Relaxed structures from a DFT study of B on Ga's site at the threading edge (a-type) dislocation in GaN (P63mc)

They can include metastable forms and reference structures, such as a clean host or a free molecule. Learned potentials proposed many of the starting structures, and made any amorphous part.

The defect in the dipole's cell (BGa339N340, charge -2), relaxed in r2SCAN:
680
Lattice="27.1054 0 -0.0001 1.511 27.6512 -0.0001 0 0 10.3674" pbc="T T T"
Ga 19.521 1.534 0
Ga 16.194 1.6 0.001
Ga 22.852 1.583 0.001
Ga 26.237 1.741 0.002
Ga 12.821 1.77 0.003
Ga 2.55 1.933 0.003
Ga 9.425 1.95 0.004
Ga 5.992 2.122 0.001
Ga 17.886 4.286 0
Ga 21.16 4.272 0
Ga 24.459 4.345 -0.001
Ga 14.599 4.383 0
Ga 4.117 4.733 0.005
Ga 7.867 4.754 0.006
Ga 19.525 7.016 0
Ga 16.343 7.08 0
Ga 13.174 7.211 0
Ga 1.942 7.348 0
Ga 10.047 7.402 0.002
Ga 17.987 9.826 0
Ga 14.919 9.948 0.003
Ga 24.164 9.856 0
Ga 27.192 10.044 0.002
Ga 11.903 10.133 0.005
Ga 3.011 10.372 0
Ga 8.973 10.415 0.002
Ga 16.508 12.702 0
Ga 13.514 12.901 0.002
Ga 1.441 13.056 0
Ga 10.535 13.123 0.005
Ga 4.452 13.262 0.004
Ga 7.519 13.283 0.006
Ga 12.092 15.863 0.005
Ga 2.892 15.968 0.003
Ga 9.053 16.011 0.008
Ga 5.97 16.05 0.007
Ga 13.714 18.605 0.001
Ga 10.627 18.743 0.007
Ga 4.372 18.788 0.004
Ga 7.507 18.81 0.007
Ga 15.443 21.31 0.008
Ga 26.616 21.348 0.004
Ga 2.695 21.485 0.002
Ga 9.103 21.541 0.006
Ga 12.289 21.452 0.005
Ga 5.901 21.555 0.005
Ga 17.5 23.9 0.001
Ga 14.121 24.092 0.003
Ga 27.958 24.105 0
Ga 4.2 24.244 0.002
Ga 10.797 24.233 0.004
Ga 7.502 24.286 0.004
Ga 26.127 26.638 0.002
Ga 15.934 26.662 0.004
Ga 2.44 26.841 0.003
Ga 12.546 26.846 0.004
Ga 5.831 26.994 0.003
Ga 9.171 26.995 0.003
N 22.502 18.059 1.573
N 17.982 9.82 1.946
N 21.08 9.779 1.943
N 24.172 9.854 1.943
N 27.213 10.047 1.945
N 3.038 10.37 1.929
N 8.945 10.416 1.932
N 5.991 10.646 1.908
N 19.532 12.569 1.928
N 22.578 12.577 1.928
N 16.507 12.706 1.941
N 25.588 12.769 1.935
N 13.513 12.915 1.948
N 1.441 13.061 1.938
N 10.537 13.133 1.945
N 4.442 13.287 1.935
N 7.53 13.31 1.937
N 21.047 15.284 1.882
N 18.052 15.428 1.926
N 24.031 15.449 1.918
N 15.088 15.685 1.942
N 26.98 15.776 1.936
N 12.091 15.877 1.948
N 2.892 15.983 1.942
N 9.061 16.027 1.947
N 5.974 16.063 1.946
N 19.588 18.108 1.885
N 16.7 18.442 1.923
N 25.369 18.5 1.911
N 13.685 18.621 1.946
N 1.287 18.687 1.939
N 4.385 18.795 1.949
N 23.511 21.149 1.904
N 18.537 21.164 1.94
N 19.521 1.521 1.966
N 16.194 1.583 1.968
N 22.853 1.564 1.967
N 12.815 1.75 1.969
N 26.245 1.719 1.967
N 2.557 1.909 1.971
N 9.418 1.93 1.972
N 5.992 2.09 1.978
N 17.884 4.275 1.963
N 21.163 4.259 1.962
N 24.468 4.329 1.964
N 14.59 4.371 1.965
N 0.726 4.489 1.967
N 11.243 4.537 1.969
N 4.165 4.706 1.977
N 7.817 4.728 1.978
N 19.526 7.008 1.956
N 22.733 7.027 1.955
N 16.327 7.075 1.958
N 25.953 7.138 1.957
N 13.125 7.212 1.961
N 2.091 7.354 1.957
N 9.895 7.413 1.959
N 5.212 7.793 1.958
N 6.782 7.805 1.959
N 14.91 9.954 1.951
N 11.882 10.144 1.951
N 7.511 18.817 1.952
N 10.623 18.755 1.951
N 15.448 21.311 1.964
N 26.616 21.342 1.959
N 2.698 21.482 1.956
N 9.106 21.539 1.959
N 12.292 21.453 1.959
N 5.904 21.551 1.958
N 21.025 23.609 1.976
N 17.486 23.89 1.967
N 24.561 23.876 1.965
N 14.115 24.072 1.965
N 27.968 24.081 1.961
N 4.203 24.225 1.963
N 10.796 24.218 1.965
N 7.504 24.272 1.965
N 19.348 26.447 1.971
N 22.711 26.443 1.971
N 15.93 26.641 1.969
N 26.137 26.623 1.967
N 2.444 26.813 1.967
N 12.544 26.822 1.968
N 5.829 26.971 1.97
N 9.174 26.974 1.971
Ga 22.144 19.88 2.23
Ga 19.914 19.947 2.417
Ga 21.08 17.11 2.463
Ga 23.976 17.305 2.48
Ga 21.189 0.647 2.592
Ga 17.852 0.653 2.592
Ga 14.471 0.823 2.596
Ga 24.577 0.805 2.595
Ga 0.883 0.995 2.597
Ga 11.083 1.006 2.598
Ga 4.304 1.171 2.595
Ga 7.678 1.175 2.595
Ga 16.221 3.43 2.595
Ga 19.521 3.368 2.594
Ga 22.826 3.409 2.594
Ga 12.884 3.588 2.597
Ga 26.178 3.555 2.595
Ga 2.478 3.748 2.601
Ga 9.5 3.771 2.601
Ga 5.993 3.967 2.602
Ga 17.912 6.12 2.595
Ga 21.135 6.102 2.594
Ga 14.692 6.216 2.595
Ga 24.37 6.171 2.594
Ga 0.524 6.327 2.594
Ga 11.454 6.378 2.596
Ga 3.816 6.529 2.597
Ga 8.178 6.553 2.599
Ga 16.41 8.921 2.596
Ga 19.523 8.852 2.594
Ga 22.65 8.87 2.593
Ga 25.755 8.979 2.596
Ga 13.331 9.059 2.6
Ga 1.699 9.183 2.6
Ga 10.297 9.247 2.603
Ga 4.612 9.551 2.596
Ga 7.381 9.569 2.597
Ga 21.06 11.617 2.586
Ga 17.991 11.661 2.59
Ga 24.132 11.694 2.588
Ga 14.955 11.804 2.596
Ga 27.151 11.895 2.592
Ga 11.955 12 2.598
Ga 3.008 12.195 2.596
Ga 8.979 12.239 2.599
Ga 5.991 12.404 2.598
Ga 19.528 14.398 2.576
Ga 22.574 14.405 2.577
Ga 16.513 14.548 2.589
Ga 25.581 14.609 2.588
Ga 13.537 14.77 2.594
Ga 1.435 14.898 2.591
Ga 10.537 14.968 2.598
Ga 4.447 15.094 2.599
Ga 7.511 15.117 2.6
Ga 18.084 17.262 2.565
Ga 15.151 17.539 2.583
Ga 26.918 17.619 2.58
Ga 12.124 17.718 2.595
Ga 2.855 17.808 2.593
Ga 5.952 17.886 2.597
Ga 9.056 17.852 2.598
Ga 16.957 20.261 2.587
Ga 25.1 20.301 2.587
Ga 1.133 20.509 2.591
Ga 13.839 20.452 2.597
Ga 4.314 20.622 2.595
Ga 7.503 20.646 2.596
Ga 10.682 20.585 2.597
Ga 19.138 22.894 2.585
Ga 22.906 22.866 2.58
Ga 15.748 23.119 2.589
Ga 26.321 23.145 2.585
Ga 2.564 23.306 2.59
Ga 12.424 23.281 2.592
Ga 5.864 23.382 2.593
Ga 9.139 23.372 2.594
Ga 21.03 25.504 2.583
Ga 17.592 25.709 2.595
Ga 24.465 25.697 2.591
Ga 14.199 25.898 2.596
Ga 27.882 25.903 2.594
Ga 4.165 26.06 2.594
Ga 7.502 26.112 2.594
Ga 10.832 26.055 2.595
N 21.058 17.019 4.397
N 23.987 17.294 4.425
N 21.83 19.85 4.412
N 17.915 6.123 4.549
N 21.128 6.107 4.548
N 14.715 6.215 4.549
N 24.347 6.175 4.547
N 0.446 6.318 4.545
N 11.538 6.365 4.547
N 3.561 6.488 4.527
N 8.44 6.51 4.528
N 19.519 8.841 4.539
N 16.41 8.907 4.541
N 22.645 8.859 4.537
N 13.347 9.041 4.542
N 25.742 8.964 4.537
N 1.663 9.162 4.536
N 10.338 9.222 4.54
N 4.541 9.534 4.508
N 7.457 9.552 4.51
N 17.978 11.637 4.53
N 21.06 11.596 4.526
N 24.143 11.671 4.527
N 14.946 11.783 4.538
N 27.159 11.877 4.533
N 11.949 11.976 4.542
N 3.007 12.186 4.528
N 8.984 12.231 4.531
N 5.993 12.367 4.519
N 19.514 14.359 4.511
N 22.592 14.374 4.511
N 16.502 14.53 4.528
N 25.593 14.595 4.525
N 13.524 14.746 4.539
N 1.45 14.881 4.53
N 10.528 14.954 4.539
N 4.458 15.076 4.533
N 7.505 15.098 4.535
N 18.096 17.252 4.498
N 15.156 17.519 4.533
N 26.923 17.602 4.527
N 12.123 17.705 4.543
N 2.86 17.798 4.537
N 9.051 17.843 4.544
N 5.952 17.878 4.542
N 20.26 19.863 4.453
N 17.118 20.249 4.541
N 24.955 20.293 4.541
N 28.197 20.511 4.545
N 4.303 20.627 4.549
N 17.846 0.686 4.561
N 21.194 0.683 4.56
N 14.47 0.85 4.56
N 24.58 0.838 4.559
N 0.884 1.026 4.561
N 11.083 1.032 4.562
N 4.31 1.205 4.566
N 7.673 1.207 4.567
N 16.22 3.449 4.557
N 19.52 3.387 4.556
N 22.826 3.432 4.556
N 12.891 3.603 4.558
N 26.173 3.576 4.557
N 2.467 3.763 4.565
N 9.513 3.782 4.566
N 5.994 4.027 4.578
N 13.889 20.448 4.553
N 7.503 20.649 4.551
N 10.695 20.586 4.552
N 19.202 22.94 4.555
N 22.855 22.927 4.557
N 15.771 23.133 4.557
N 26.303 23.166 4.552
N 2.56 23.326 4.554
N 12.429 23.295 4.557
N 5.863 23.398 4.555
N 9.14 23.386 4.556
N 21.03 25.562 4.563
N 17.598 25.736 4.562
N 24.463 25.733 4.56
N 14.2 25.922 4.56
N 27.882 25.934 4.558
N 4.169 26.09 4.56
N 7.502 26.135 4.56
N 10.828 26.08 4.561
Ga 4.885 7.711 5.092
Ga 7.112 7.729 5.094
Ga 19.685 18.104 5.14
Ga 22.415 18.123 5.121
Ga 19.521 1.538 5.184
Ga 16.193 1.602 5.186
Ga 22.854 1.587 5.185
Ga 26.238 1.742 5.186
Ga 12.822 1.766 5.187
Ga 2.549 1.93 5.187
Ga 9.426 1.946 5.188
Ga 5.992 2.12 5.185
Ga 17.885 4.287 5.184
Ga 21.161 4.273 5.184
Ga 24.46 4.346 5.183
Ga 14.598 4.383 5.184
Ga 0.703 4.502 5.182
Ga 11.267 4.545 5.182
Ga 4.117 4.732 5.189
Ga 7.867 4.752 5.19
Ga 19.525 7.015 5.184
Ga 22.718 7.035 5.183
Ga 16.341 7.078 5.184
Ga 25.907 7.144 5.182
Ga 13.173 7.211 5.183
Ga 1.942 7.348 5.184
Ga 10.047 7.402 5.186
Ga 17.982 9.819 5.185
Ga 21.077 9.782 5.182
Ga 14.919 9.95 5.187
Ga 24.164 9.855 5.184
Ga 27.192 10.046 5.186
Ga 11.903 10.133 5.189
Ga 3.012 10.372 5.184
Ga 8.973 10.415 5.186
Ga 5.992 10.572 5.174
Ga 19.53 12.565 5.179
Ga 22.582 12.579 5.176
Ga 16.508 12.706 5.183
Ga 25.585 12.772 5.181
Ga 13.512 12.902 5.187
Ga 1.443 13.056 5.184
Ga 10.535 13.124 5.189
Ga 4.453 13.263 5.188
Ga 7.519 13.284 5.19
Ga 21.049 15.298 5.163
Ga 18.069 15.442 5.173
Ga 24.016 15.497 5.157
Ga 15.094 15.673 5.183
Ga 26.979 15.768 5.179
Ga 12.091 15.864 5.19
Ga 2.894 15.97 5.187
Ga 9.053 16.012 5.192
Ga 5.971 16.052 5.19
Ga 16.757 18.418 5.19
Ga 25.307 18.462 5.172
Ga 13.715 18.603 5.191
Ga 1.263 18.675 5.187
Ga 10.631 18.744 5.192
Ga 4.375 18.789 5.19
Ga 7.509 18.811 5.191
Ga 18.875 21.088 5.172
Ga 23.175 21.071 5.181
Ga 15.577 21.282 5.183
Ga 26.502 21.321 5.173
Ga 12.336 21.446 5.188
Ga 2.658 21.481 5.184
Ga 9.116 21.539 5.189
Ga 5.893 21.553 5.188
Ga 21.03 23.667 5.186
Ga 17.527 23.878 5.191
Ga 24.529 23.875 5.189
Ga 14.141 24.073 5.187
Ga 27.943 24.089 5.185
Ga 4.194 24.238 5.186
Ga 10.805 24.226 5.187
Ga 7.504 24.283 5.187
Ga 19.348 26.471 5.184
Ga 22.714 26.469 5.183
Ga 26.128 26.643 5.187
Ga 15.941 26.653 5.188
Ga 2.436 26.834 5.187
Ga 12.552 26.838 5.188
Ga 5.83 26.991 5.186
Ga 9.173 26.992 5.187
N 19.618 18.114 7.046
N 22.507 18.106 7.003
N 17.884 4.275 7.147
N 21.163 4.259 7.146
N 24.468 4.329 7.147
N 14.59 4.371 7.149
N 19.526 7.01 7.139
N 22.733 7.028 7.139
N 16.328 7.076 7.142
N 25.953 7.139 7.141
N 13.125 7.213 7.144
N 2.091 7.355 7.14
N 9.895 7.413 7.143
N 5.213 7.793 7.141
N 6.782 7.805 7.142
N 17.983 9.823 7.131
N 21.08 9.782 7.127
N 24.171 9.857 7.128
N 14.911 9.956 7.134
N 27.212 10.049 7.128
N 11.882 10.144 7.135
N 3.038 10.37 7.113
N 8.946 10.416 7.115
N 5.991 10.646 7.092
N 19.535 12.574 7.115
N 22.578 12.585 7.109
N 16.51 12.71 7.124
N 25.586 12.772 7.119
N 13.514 12.916 7.132
N 1.441 13.06 7.122
N 10.537 13.133 7.128
N 4.442 13.287 7.119
N 7.531 13.31 7.121
N 21.05 15.323 7.095
N 18.056 15.439 7.101
N 24.035 15.485 7.096
N 15.09 15.688 7.126
N 26.986 15.774 7.117
N 12.093 15.878 7.131
N 2.893 15.983 7.125
N 9.062 16.027 7.131
N 5.975 16.063 7.129
N 16.712 18.443 7.124
N 25.361 18.476 7.113
N 13.693 18.619 7.133
N 1.288 18.687 7.127
N 4.386 18.794 7.133
N 7.513 18.816 7.136
N 10.626 18.754 7.136
N 18.601 21.15 7.076
N 23.459 21.117 7.105
N 15.476 21.304 7.123
N 26.612 21.341 7.11
N 2.696 21.482 7.134
N 9.109 21.538 7.14
N 12.302 21.451 7.137
N 5.904 21.55 7.139
N 14.118 24.068 7.147
N 27.966 24.078 7.144
N 4.203 24.224 7.146
N 10.798 24.216 7.148
N 7.504 24.272 7.148
N 2.443 26.813 7.15
N 19.521 1.521 7.15
N 16.194 1.583 7.152
N 22.853 1.564 7.151
N 12.816 1.749 7.152
N 26.244 1.718 7.152
N 2.557 1.909 7.154
N 9.418 1.929 7.155
N 5.992 2.09 7.162
N 0.725 4.49 7.151
N 11.243 4.537 7.153
N 4.165 4.705 7.16
N 7.818 4.728 7.162
N 21.027 23.616 7.165
N 17.491 23.883 7.153
N 24.559 23.869 7.153
N 19.349 26.447 7.156
N 22.712 26.443 7.155
N 15.931 26.639 7.152
N 26.136 26.621 7.152
N 12.545 26.821 7.151
N 5.829 26.97 7.153
N 9.174 26.973 7.154
Ga 21.189 0.646 7.777
Ga 17.852 0.652 7.778
Ga 14.472 0.822 7.78
Ga 24.577 0.804 7.779
Ga 0.883 0.994 7.781
Ga 11.083 1.005 7.781
Ga 4.304 1.171 7.779
Ga 7.678 1.175 7.779
Ga 16.222 3.43 7.779
Ga 19.521 3.368 7.778
Ga 22.826 3.409 7.778
Ga 12.885 3.588 7.78
Ga 26.178 3.555 7.779
Ga 2.477 3.748 7.784
Ga 9.5 3.77 7.785
Ga 5.993 3.967 7.785
Ga 17.913 6.12 7.778
Ga 21.135 6.103 7.778
Ga 14.693 6.217 7.779
Ga 24.37 6.171 7.777
Ga 0.524 6.327 7.778
Ga 11.454 6.378 7.78
Ga 3.816 6.529 7.78
Ga 8.178 6.553 7.783
Ga 16.411 8.923 7.781
Ga 19.524 8.854 7.778
Ga 22.649 8.871 7.777
Ga 25.755 8.98 7.78
Ga 13.332 9.059 7.783
Ga 1.698 9.184 7.784
Ga 10.297 9.247 7.786
Ga 4.612 9.551 7.78
Ga 7.381 9.569 7.78
Ga 21.063 11.621 7.771
Ga 17.992 11.666 7.776
Ga 24.13 11.697 7.774
Ga 14.958 11.806 7.779
Ga 27.15 11.897 7.776
Ga 11.956 12 7.781
Ga 3.008 12.194 7.78
Ga 8.979 12.24 7.782
Ga 5.991 12.404 7.782
Ga 19.529 14.409 7.761
Ga 22.582 14.417 7.753
Ga 16.52 14.555 7.773
Ga 25.578 14.615 7.764
Ga 13.54 14.771 7.779
Ga 1.437 14.896 7.777
Ga 10.539 14.969 7.782
Ga 4.448 15.094 7.782
Ga 7.512 15.117 7.784
Ga 21.081 17.14 7.775
Ga 18.114 17.278 7.771
Ga 23.978 17.308 7.809
Ga 15.16 17.54 7.78
Ga 26.924 17.613 7.773
Ga 12.129 17.719 7.781
Ga 2.857 17.808 7.78
Ga 5.953 17.885 7.782
Ga 9.058 17.853 7.783
Ga 19.942 19.953 7.792
Ga 16.995 20.273 7.781
Ga 25.105 20.305 7.757
Ga 1.13 20.513 7.769
Ga 13.855 20.455 7.771
Ga 4.314 20.623 7.775
Ga 7.505 20.646 7.778
Ga 10.688 20.586 7.777
Ga 22.899 22.847 7.779
Ga 19.143 22.878 7.782
Ga 15.748 23.113 7.772
Ga 26.322 23.137 7.77
Ga 2.565 23.306 7.773
Ga 12.425 23.279 7.775
Ga 5.864 23.382 7.776
Ga 9.14 23.371 7.777
Ga 21.031 25.502 7.776
Ga 17.593 25.705 7.777
Ga 24.463 25.691 7.777
Ga 14.2 25.896 7.777
Ga 27.882 25.901 7.776
Ga 4.165 26.06 7.777
Ga 7.503 26.112 7.777
Ga 10.832 26.054 7.778
Ga 22.205 19.838 7.882
N 19.644 19.834 9.627
N 17.848 0.68 9.746
N 21.193 0.674 9.745
N 24.578 0.835 9.743
N 14.467 0.856 9.743
N 0.885 1.03 9.744
N 11.08 1.038 9.745
N 4.311 1.208 9.75
N 16.221 3.448 9.74
N 19.52 3.384 9.74
N 22.825 3.429 9.74
N 12.891 3.606 9.742
N 26.172 3.576 9.74
N 2.467 3.765 9.748
N 9.512 3.784 9.749
N 17.916 6.123 9.732
N 21.128 6.107 9.731
N 14.717 6.216 9.733
N 24.346 6.174 9.731
N 0.445 6.318 9.728
N 11.537 6.365 9.731
N 3.562 6.489 9.71
N 8.44 6.511 9.712
N 19.52 8.842 9.722
N 16.414 8.911 9.725
N 22.644 8.86 9.721
N 13.347 9.04 9.726
N 25.741 8.964 9.721
N 1.663 9.161 9.719
N 10.338 9.222 9.723
N 4.541 9.534 9.692
N 7.457 9.552 9.694
N 17.989 11.65 9.716
N 21.06 11.596 9.709
N 24.141 11.671 9.712
N 14.946 11.779 9.721
N 27.16 11.875 9.717
N 11.95 11.976 9.725
N 3.006 12.186 9.712
N 8.984 12.231 9.715
N 5.993 12.366 9.703
N 19.547 14.398 9.693
N 22.593 14.366 9.681
N 16.503 14.518 9.711
N 25.593 14.592 9.702
N 13.526 14.744 9.723
N 1.446 14.881 9.716
N 10.528 14.953 9.723
N 4.457 15.075 9.717
N 7.504 15.097 9.719
N 18.13 17.215 9.694
N 21.27 17.175 9.723
N 15.16 17.514 9.723
N 26.893 17.598 9.713
N 12.12 17.702 9.728
N 2.853 17.795 9.723
N 9.049 17.84 9.727
N 5.95 17.876 9.726
N 22.551 19.451 9.726
N 16.877 20.286 9.72
N 25.185 20.334 9.693
N 1.162 20.514 9.724
N 13.804 20.453 9.728
N 4.324 20.625 9.729
N 7.5 20.648 9.732
N 10.667 20.585 9.732
N 22.877 22.852 9.747
N 19.141 22.95 9.748
N 15.733 23.155 9.743
N 26.333 23.183 9.738
N 2.571 23.332 9.738
N 12.413 23.302 9.741
N 5.865 23.4 9.738
N 9.135 23.388 9.739
N 24.462 25.72 9.745
N 17.586 25.752 9.743
N 14.19 25.937 9.742
N 27.889 25.946 9.74
N 4.172 26.095 9.743
N 7.502 26.138 9.743
N 10.824 26.086 9.744
N 7.672 1.21 9.75
N 5.994 4.029 9.762
N 23.869 17.284 9.757
N 21.032 25.532 9.753
Ga 4.885 7.711 10.276
Ga 7.112 7.729 10.278
Ga 21.09 15.363 10.329
B 22.533 18.057 10.263
Ga 19.735 18.169 10.33
Ga 16.785 18.433 10.339
Ga 25.253 18.495 10.332
Ga 23.401 20.978 10.324
Ga 0.703 4.502 10.365
Ga 11.266 4.546 10.366
Ga 22.718 7.035 10.366
Ga 25.906 7.143 10.365
Ga 21.076 9.783 10.366
Ga 5.992 10.572 10.358
Ga 19.544 12.591 10.358
Ga 22.578 12.583 10.36
Ga 25.586 12.772 10.362
Ga 18.07 15.436 10.358
Ga 24.01 15.472 10.356
Ga 15.1 15.673 10.364
Ga 26.971 15.77 10.362
Ga 1.247 18.673 10.364
Ga 18.613 21.104 10.356
Ga 21.018 23.609 10.366
Ga 24.534 23.855 10.365
Ga 19.348 26.46 10.365
Ga 22.712 26.455 10.366
